Calculated properties

Within r²SCAN, Zn segregant at the Σ11 (332)[1-10] STGB in fcc Cu (one solute atom per 1.20 nm²) (remark: only its sign was checked against measurements) is found to have a Rice-Wang change in work of separation per solute atom, solute left in its as-cleaved position (negative if embrittling) of -0.12 eV and a change in the Griffith work of interfacial separation due to the solute (solute left at the site where cleavage finds it) of -0.02 J/m^2.
Rh incorporated on the Hf sublattice in monoclinic HfO2 in P21/c (charge +2, spin 3/2, about C1 symmetry, nucleus: Rh with 6 O at 1.85 to 2.13 Å, part of the defect and with the most spin) was studied in PBEsol on HSE06 geometries (remark: a lower, rearranged state exists), where its N↑ − N↓ in the atom's Voronoi cell equals 1.103 electrons.
H interstitial near the HfSiO4–Si(001) interface (3.7 Å into the Si from interface 1, the upper (001) face of Si against HfSiO4, bonded to 2 Si at charge +1, bonded to 1 Si at charge -1, Fermi level at the VBM of Si, against H2 molecules) was studied in r²SCAN (remark: one site in one model; not checked against measurements), where its E_form(q = 0) equals 1.40 eV.
(10-10) cleavage through a layer of interstitial Fe in AlN (aluminum nitride) in P63mc (wurtzite structure, 1.62 Fe per nm² or 1 per 4 primitive cells of the plane, neutral cell, cut between atomic planes 1.79 Å apart, with Al and N outermost on both sides) was studied in r²SCAN (remark: not checked against measurements), where its change in work of separation per Fe solute atom vs. the undoped crystal, without surface relaxation equals -3.37 eV, its ideal cleavage strength (rigid separation) equals 37.0 GPa and its peak traction change Δσ_max/σ_max,0 relative to the pure crystal equals -17.0 %.